compound; space group; theory; volume [Å³ per atom]
MnCa3O4; C2/m; MACE-MPA-0+D3(BJ) (machine-learned potential); 13.1